Computed values

At the HSE06 level, the point defect $\mathrm{V_{Ta}}$ in I$_2$OTa in C2/m shows an acceptor ionization energy (0/−1) of 0.76 eV, an acceptor level (0/−1) below E$_c$ of 0.92 eV, a double acceptor level (−1/−2) above E$_v$ of 1.21 eV, a double acceptor level (−1/−2) below E$_c$ of 0.47 eV, a triple acceptor level (−2/−3) above E$_v$ of 1.24 eV and a triple acceptor level (−2/−3) below E$_c$ of 0.44 eV.

At the r2SCAN level, a random solid solution of Y$_{0.5}$La$_{0.5}$B$_4$ in P4/mbm shows an average nearest-neighbor distance d(Y–B) of 2.86 Å and an average nearest-neighbor distance d(La–B) of 2.88 Å.

According to HSE06, the point defect $\mathrm{H_{i}}$ in O$_{12}$Sc$_2$Se$_4$Sr in P-1 has a transition level (+1/−1) above E$_v$ of 3.36 eV and a transition level (+1/−1) below E$_c$ of 2.27 eV.

At the HSE06 level, the $\mathrm{V_{Hf}}$–$\mathrm{V_{O}}$ center in HfO$_4$Zr in Pc (ordered mixed crystal) (remark: v_Hf–v_O(-4) may not be converged; v_Hf–v_O(-6) may not be converged) shows a transition level (−4/−6) above E$_v$ of 5.53 eV and a transition level (−4/−6) below E$_c$ of 0.05 eV.

According to r²SCAN+rVV10 on a learned potential's paths, La migration by the vacancy mechanism in La4Cu3Bi8 in P-4m2 (path: the easiest) has an activation barrier for hopping of 2.64 eV.

At the HSE06 level, the $\mathrm{Al_{C}}$–$\mathrm{Ge_{C}}$ center in cubic diamond (C) shows a pairing energy (($\mathrm{Al_{C}}$-$\mathrm{Ge_{C}}$)$^{+1}$ formed from $\mathrm{Al_{C}}^{+1}$ + $\mathrm{Ge_{C}}^{0}$, positive = bound) of 1.62 eV, a pairing energy (($\mathrm{Al_{C}}$-$\mathrm{Ge_{C}}$)$^{0}$ formed from $\mathrm{Al_{C}}^{0}$ + $\mathrm{Ge_{C}}^{0}$, positive = bound) of -0.81 eV and a pairing energy (($\mathrm{Al_{C}}$-$\mathrm{Ge_{C}}$)$^{-1}$ formed from $\mathrm{Al_{C}}^{-1}$ + $\mathrm{Ge_{C}}^{0}$, positive = bound) of -3.01 eV.

According to r2SCAN, the (001) surface of S$_2$Sc$_4$Te in Cmcm (half a layer of ScTe termination above Sc) has a specific surface energy of 0.89 J m⁻².

At the r2SCAN level, the (100) surface of AsP$_3$Sn$_2$Zn$_2$ in C2 (half a layer of AsP termination above ZnSn) shows a mean specific surface energy of 0.80 J m⁻², an energy separation of unfilled surface states below the conduction-band bottom of 0.29 eV and a mean tensile surface stress averaged over in-plane directions of 1.1 N/m.

According to r²SCAN+U+rVV10, CoTc2O8 in P-3m1 has a formation energy per atom of -1.50 eV atom⁻¹.

According to r²SCAN with HSE06 band edges, the point defect $\mathrm{V_{O}}$ in O$_3$W in P2$_1$/c (at (0.25, 0.18, 0.49) on a 4e lattice site) (remark: further charges may be stable) has a double donor level (+2/+1) above E$_v$ of 3.02 eV, a double donor level (+2/+1) below E$_c$ of 0.07 eV and a donor ionization energy (+1/0) of 0.02 eV.

According to r2SCAN, the (11-2) surface of GaLaO$_5$Ti in C2/c (O termination above O and O) has a surface relaxation Δz of the outer O atoms (relative to the slab center, outward positive) of -0.09 Å.

At the RPA+ on HSE06's orbitals level, Cl migration by the vacancy mechanism in CdTe (zinc-blende, on Te's site, paired with a vacancy of Te, charge +1) (remark: The lowest form's or the saddle's largest moves, in the smaller cell and then in HSE06, add up to over 0.8 Å, so HSE06's value is less sure; this method missed its lab check) shows a migration barrier in all three dimensions of 1.57 eV.

At the r²SCAN+U level, Mn2CrSbO6 in P21/c shows a formation energy per atom of -2.00 eV atom⁻¹.

According to r2SCAN, the dilute point defect $\mathrm{Nb_{Fe}}$ in orthorhombic B$_4$Fe (remark: with a chemical potential of -0.53 eV for the replaced atom) has a solution energy relative to the elemental solute of 0.39 eV.

According to r²SCAN with HSE06 band edges, the point defect $\mathrm{N_{Ge}}$ in GeMgSr in Pnma (at the allowed chemical potentials that minimize its formation energy) has a formation energy at the VBM for charge state +1 of 1.63 eV, a formation energy at the VBM for charge state 0 of 1.79 eV and a formation energy at the VBM for charge state -1 of 2.39 eV.

At the r²SCAN with HSE06 band edges level, the point defect $\mathrm{Li_{Mg}}$ in Ba$_3$MgO$_9$Sb$_2$ in P6$_3$/mmc (remark: further charges may be stable) shows an acceptor ionization energy (0/−1) of 0.78 eV and an acceptor level (0/−1) below E$_c$ of 4.03 eV.

At the HSE06 level, the (111) surface of ZrOS in P213 (ending in 3 O over Zr, from the bulk band edges) shows an ionisation energy of 6.77 eV.

According to r2SCAN, the (110) surface of CuGaHg$_2$S$_4$ in I-4 (half a layer of CuHg termination above S) has a specific surface energy of 0.52 J m⁻².

According to r2SCAN, the (001) surface of GeY$_2$Zn$_3$ in Fmmm (half a layer of Y termination above ZnGe) has a WF of 2.98 eV.

At the r2SCAN level, the (110) surface of F$_6$HfK$_2$ in Fm-3m (2 F termination above K$_2$HfF$_2$, from the bulk band edges) shows an electron affinity χ of 1.27 eV.

According to r2SCAN, the (10-14) surface of OPYZn in R-3m (ZnO termination above P) has a specific surface energy of 0.68 J m⁻².

At the r²SCAN+rVV10 level, C$_2$La$_4$Se in R-3m shows an exfoliation energy normalised by in-plane area of 62.8 meV/Å^2, an energy of exfoliation of 118 meV per atom, an exfoliation energy relative to a lower-energy bulk stacking of 65.8 meV/Å^2, a monolayer DOS at E$_F$ of 0.61 per eV per atom and a Φ$_{monolayer}$ of 3.26 eV.

At the r2SCAN level, the (100) surface of cubic perovskite O$_3$SnSr (SnO$_2$ termination above SrO, from the bulk band edges) shows an electron affinity χ of 3.27 eV.

According to HSE06, the (100) surface of CuGaGeTe$_4$ in I-4 (2 Te termination above CuGaGe, from the bulk band edges) has an ionisation energy of 4.77 eV.